{"formula": "Au₅Ag₆Ga", "sg": "#71", "case": "(001) surface plane, 11.9 Å thick", "xc": "LDA", "density of states within about 0.2 eV of the Fermi energy [states/eV per atom]": 0.331}
{"formula": "ordered Ga₁.₅Al₀.₅NP", "sg": "#160", "xc": "PBEsol", "density of states within about 0.2 eV of the Fermi energy [states/eV per atom]": 0.083}
{"formula": "KAu₃Sn₃", "sg": "#59", "case": "(100) surface plane, 11.6 Å thick", "xc": "PBEsol", "density of states within about 0.2 eV of the Fermi energy [states/eV per atom]": 0.362}
{"formula": "ScCl", "sg": "#166", "case": "free-standing 2D crystal, 1 monolayer", "xc": "LDA (VWN)", "density of states within about 0.2 eV of the Fermi energy [states/eV per atom]": 1.847}
{"formula": "Ni₈Sb", "sg": "#139", "case": "(001) surface plane, 3.6 Å thick", "xc": "HSE06", "remark": "doubtful: the cells may be in different spin or electronic states, so their differences needn't come from the stated change", "density of states within about 0.2 eV of the Fermi energy [states/eV per atom]": 0.244, "electron spin polarization in an energy window around E_F [%]": 65.40, "largest atomic spin magnetic moment [Bohr magnetons]": 0.936}
{"formula": "KMnTe₂", "sg": "#119", "case": "(100) surface plane, 4.3 Å thick", "xc": "r2SCAN", "density of states within about 0.2 eV of the Fermi energy [states/eV per atom]": 0.511, "electron spin polarization in an energy window around E_F [%]": 69.36, "largest atomic spin magnetic moment [Bohr magnetons]": 4.185}
{"formula": "IrGa₂O₆", "sg": "#58", "case": "(100) surface plane, 9.0 Å thick", "xc": "N12", "density of states within about 0.2 eV of the Fermi energy [states/eV per atom]": 0.589}
{"formula": "ZrPtGe", "sg": "#62", "case": "(001) surface plane, 15.3 Å thick", "xc": "LDA", "density of states within about 0.2 eV of the Fermi energy [states/eV per atom]": 0.478}
{"formula": "Sc₃TiIr₄", "sg": "#123", "case": "(110) surface plane, 10.9 Å thick", "xc": "PBEsol", "density of states within about 0.2 eV of the Fermi energy [states/eV per atom]": 0.680}
{"formula": "AgFeO₂", "sg": "#15", "case": "(001) surface plane, 7.4 Å thick", "xc": "r2SCAN", "density of states within about 0.2 eV of the Fermi energy [states/eV per atom]": 0.491, "electron spin polarization in an energy window around E_F [%]": -24.86, "largest atomic spin magnetic moment [Bohr magnetons]": 3.933}
{"formula": "La₂Rh₂Ga", "sg": "#64", "xc": "r2SCAN", "density of states within about 0.2 eV of the Fermi energy [states/eV per atom]": 0.797}
{"formula": "CrAl", "sg": "Imma", "case": "(110) surface, 6.1 Å film", "xc": "PBEsol", "remark": "doubtful", "density of states within about 0.2 eV of the Fermi energy [states/eV per atom]": 0.651, "electron spin polarization in an energy window around E_F [%]": 1.63, "largest atomic spin magnetic moment [Bohr magnetons]": 2.091}
{"formula": "YAuCuSi₂", "case": "film with its surfaces parallel to the (100) planes, approximately 10 Å thick", "xc": "HSE06", "density of states within about 0.2 eV of the Fermi energy [states/eV per atom]": 0.278}
{"formula": "CeAgAs₂", "sg": "#129", "case": "(100) surface plane, 6.1 Å thick", "xc": "LDA", "density of states within about 0.2 eV of the Fermi energy [states/eV per atom]": 1.896, "electron spin polarization in an energy window around E_F [%]": 58.02, "largest atomic spin magnetic moment [Bohr magnetons]": 0.592}
{"formula": "CoGe", "sg": "#62", "case": "(001) surface plane, 9.1 Å thick", "xc": "HISS", "density of states within about 0.2 eV of the Fermi energy [states/eV per atom]": 0.360}
{"formula": "Ag13In2", "sg": "P-1", "case": "(110) surface, 7.8 Å film", "xc": "HSE06", "remark": "doubtful", "density of states within about 0.2 eV of the Fermi energy [states/eV per atom]": 0.336}